An O atom (bonded to 2 In and 2 Zn; 2.88 Å from the defect) at interstitial H (charge +1; as a hydroxyl; nearest metals Zn at 2.5 Å, Zn at 2.6 Å, In at 2.6 Å, In at 2.6 Å and In at 2.8 Å) in amorphous multicomponent oxide with In, Ga and Zn cations in a mole ratio of 5:1:6 was studied in r2SCAN (remark: not checked against measurements; a learned potential made the glass; without the cell's charged background, about 0.2 eV higher per unit of positive charge; with the core hole its sign may differ), where its O 1s XPS binding energy shift (initial-state approximation) referenced to the mean of all O sites in the defect-free film equals 0.14 eV and its change in the atom's initial-state O 1s binding energy on introducing the defect equals 0.08 eV.

Hf_Si in beta-silicon nitride (charge -1, spin 1/2, about Cs symmetry, nucleus: Si with 4 N at 1.65 to 1.75 Å, 3.06 Å from the atom with the most spin, mean of 2 alike) was studied in PBEsol on HSE06 geometries (remark: the isotropic part lacks core polarization), where its A_iso(²⁹Si) equals -66.7 MHz and its axial spin-dipolar term b of the ²⁹Si A-tensor (A∥ = a_iso + 2b) equals -2.99 MHz.

Within ωB97M-V/SMD//B3LYP-D4 with no outer waters, the aqueous equilibrium [Ru(H2O)6]³⁺ + C7H6N2 ⇌ [Ru(C7H6N2)(H2O)5]³⁺ + H2O (ligand, in any protonation state: benzimidazole) (remark: this method missed its lab check; the method's mean absolute error on like measurements is 8.1 log units) is found to have a log10 of the association constant at 25 °C of 10.7 and a standard reaction Gibbs energy at 25 °C of -61.4 kJ/mol.

Within DD-RSH-CAM, Au_Ti in anatase titanium dioxide (remark: a further charge may be stable) is found to have a most positive thermodynamically stable charge state of 1 e and a minimum stable charge q_min of -3 e.

Within RPBE-D3//r2SCAN+rVV10, ZnEt2 adsorbed on AlN(0001), with NH2 on three in four of the top Al atoms and NH3 on the rest (molecularly adsorbed at 1.00 per nm²) (remark: not checked against measurements; the slab has an unscreened polarization field) is found to have an adsorption energy (negative if bound) of -0.64 eV.

a neutral He atom interacting with a neutral Ca atom in vacuum (zero of energy at infinitely separated atoms, lowest electronic state obtained) was studied in scalar-relativistic LDA (remark: not checked against measurements), where its interaction energy at a separation of 1.2 Å equals 8.102 eV, its interaction energy at a separation of 1.3 Å equals 5.506 eV, its interaction energy at a separation of 1.4 Å equals 3.745 eV, its interaction energy at a separation of 1.5 Å equals 2.570 eV, its interaction energy at a separation of 1.6 Å equals 1.797 eV and its interaction energy at a separation of 1.8 Å equals 0.965 eV.

Within LAK ΔSCF on r2SCAN geometries, an O atom (neighbours Zn at 1.94 Å (which has 4 O), Zn at 1.97 Å (4 O), Zn at 2.07 Å (4 O), In at 2.14 Å (6 O)) in amorphous In-Zn oxide (In:Zn = 1:2) (defect-free, quenched sample 2) (remark: not checked against measurements; a learned potential made the glass) is found to have an O 1s core-level binding energy shift relative to the O average in the defect-free film of 0.45 eV.

The reaction O-H* + Ru(tmm)(CO)3 → O-Ru(CO)3(tmm·H)* (Ru(tmm)(CO)3 = tricarbonyl(trimethylenemethane)ruthenium) on amorphous SiO2 with 4.1×10¹⁴ OH/cm² (slab cell with a surface area of 1.45 nm²) was studied in optB88-vdW//r2SCAN+rVV10 (remark: r2SCAN+rVV10 missed its lab check on barriers; one patch of a glass that a learned potential made; the reference surface relaxed to a lower form; the slab has a lower form), where its transition-state energy relative to the adsorbed state equals 0.96 eV and its ETS − E(separated reactants) equals -0.10 eV.

the reaction SiH2(OH)-SiH2SiH3 + HF (Si-Si cleavage, aqueous, Si cluster model) (3 added explicit waters, c(etchant) = 1 mol/L, along the associative path) was studied in ωB97M-V/C-PCM//B3LYP-D4 (remark: this method missed its lab check), where its relative Gibbs energy of the pre-reactive complex (25 °C, separated reactants as zero) equals 23.7 kJ/mol, its relative Gibbs energy of TS1 (Si-F bond forming and H transfer, 25 °C, separated reactants taken as zero) equals 65.3 kJ/mol, its Gibbs free energy of the first intermediate (adduct) relative to the separated reactants at 25 °C equals 58.4 kJ/mol, its ΔG‡ of TS2 (Si–Si scission, 25 °C) measured from the separated reactants equals 84.2 kJ/mol, its second-intermediate free energy referenced to the free reactants (bond broken, entering group bonded to the centre, 25 °C) equals 71.9 kJ/mol and its relative Gibbs energy of the post-reaction complex (25 °C, separated reactants as zero) equals -96.3 kJ/mol.

V_Al in theta-alumina (C2/m) (charge +2, spin 3/2, on the Al site with 4 O at a mean 1.77 Å, about C1 symmetry, nucleus: O with 3 Al at 1.79 to 1.93 Å, 4.73 Å from the atom with the most spin) was studied in HSE06 (remark: a lower, rearranged state exists; the state is in doubt; the ground state is unsure), where its smallest-magnitude principal value of the ¹⁷O hyperfine tensor equals 9.96 MHz, its ¹⁷O A-tensor eigenvalue of intermediate magnitude equals 10.3 MHz, its ¹⁷O HFC principal value Aii (greatest in magnitude) equals -64.7 MHz and its A_iso^core(¹⁷O) equals 21.0 MHz.

An O atom (bonded to 1 Ga and 2 Zn; 2.74 Å from the defect) at interstitial H (charge -1; as a hydroxyl; nearest metals Ga at 2.4 Å, Zn at 2.5 Å, Ga at 2.5 Å, Zn at 2.7 Å and Zn at 2.8 Å) in amorphous InGaZnO4 (cooled at 3 K/ps) was studied in r2SCAN (remark: not checked against measurements; a learned potential made the glass; it may ionize in a larger cell; metals trap two of the electrons, and in HSE06 such forms are almost never as stable as charge +1; includes a lasting rearrangement of the glass; without the cell's charged background, about 0.2 eV higher per unit of positive charge; with the core hole its sign may differ), where its O 1s XPS binding energy shift (initial-state approximation) referenced to the mean of all O sites in the defect-free film equals -0.31 eV and its change in the atom's initial-state O 1s binding energy on introducing the defect equals -0.19 eV.

Within one-shot HSE06 on r2SCAN+rVV10 orbitals and geometries, a t-HfO2 (101) slab in vacuum (P42/nmc, 6 cation layers) (indexed on a 3.6 × 3.6 × 5.2 Å cell, bare, doped with 1 N for O and 1 F for O per 45 Å² cell, dopants in the middle layers) (remark: not checked against measurements; the doped film is only metastable; the k-mesh can miss a band edge) is found to have an IE (higher-E_vac face) of 7.87 eV, an IE (lower-E_vac face) of 7.76 eV, an EA (higher-vacuum-level surface) of 1.97 eV, an electron affinity χ at the face with the lower vacuum level of 1.87 eV and a calculated Eg (counting any surface states) of 5.90 eV.